First-principles data

Si(100)-(2×1), with one H on each dimer atom, etch step (*Si)2(*SiH)SnH + H2O2(g) → (*Si)(*SiH)SnH(OH) + *Si(OH) (H2O2 breaking the Sn-Si back bond; Sn in place of the reacting Si atom), 1.18 nm² cell
functional: rev-vdW-DF2//r2SCAN+rVV10
remark: not checked against measurements
adsorption energy E_ads before reaction (negative = exothermic): -0.29 eV
E_rxn (product minus isolated reactants): -3.71 eV

α-cristobalite SiO2(101) surface with 4.9 single silanol groups/nm², reaction O-Sn(NMe2)3* + H2 → O-SnH(NMe2)2* + HNMe2 (co-reactant's ligand exchange; following O-H* + Sn(NMe2)4 → O-Sn(NMe2)3* + HNMe2; the grafted Sn is bonded to one O of the surface), in-plane supercell area of 1.63 nm²
functional: HSE06-D3(BJ)//r2SCAN+rVV10 with a CCSD(T) cluster correction
remark: not checked against measurements
adsorption energy E_ads of the reactant (negative = exothermic): -0.11 eV
energy of reaction ΔE_r (reactants and products both separated): 0.01 eV
net energy change for adsorption plus surface reaction, starting from separated reactants and excluding product desorption: -0.51 eV
desorption energy of the gaseous byproduct: 0.51 eV